First-principles data

LDA predicts that SnGe7Se8 (space group #8) (remark: doubtful: it includes the strain energy of another functional's geometry) has an energy of mixing from SnSe and GeSe in the Pnma structure of 3.317 meV/atom.